Calculated properties

Task: estimate the PBE result for pyrite-type RuO$_2$.
Answer: Ru spin moment 0.00 Bohr magnetons

Q: What does PBE0 give for K2NiF4-type Sr$_2$RuO$_4$?
A: The Ru spin moment is 1.03 Bohr magnetons.

Q: What does PBE0 give for orthorhombic intermetallic CaBi$_2$ (#63)?
A: The formation enthalpy is -0.59 eV atom⁻¹.

Task: estimate the LAK result for monoclinic Bi$_2$Hg$_3$S$_2$Cl$_8$ (#12).
Answer: formation enthalpy -0.91 eV atom⁻¹